{"formula": "ZrSe2S", "sg": "No. 11", "xc": "G₀W₀@r²SCAN", "Nv*K* (electrons, G_0W_0)": 4.7, "G₀W₀ conduction-band effective mass in the light-mass direction [m_e]": 0.11, "G0W0 electron effective mass along the heaviest direction [m_e]": 2.86, "assured electron complexity factor (G0W0)": 4.7, "assured electron density-of-states effective mass (G0W0) [m_e]": 0.87}